Simulation summary

With PBEsol, we obtain for La4TaAs2Te in P2/m a volume of 29.4 Å³/atom.
With OFR2, we obtain for trigonal SrMgNi2Si2 in P-3m1, trigonal (remark: doubtful: it includes the strain energy of another functional's geometry) a formation energy of -0.50 eV/atom.
With r2SCAN, we obtain for triclinic CdBiAsO5 in P-1, triclinic (-1.5% biaxial strain in the (001) plane) a longest distance from O to its first shell of neighbours of 2.446 Å and a strain normal to the (001) plane of 0.927 %.
With PBEsol, we obtain for orthorhombic CoPtAgCu in Pmm2, orthorhombic a Poisson's ratio (Hill average) of 0.367, a longitudinal speed of sound in a polycrystal of 4.434 km/s, a transverse speed of sound in a polycrystal of 2.031 km/s and an elastic Debye temperature of 285.4 K.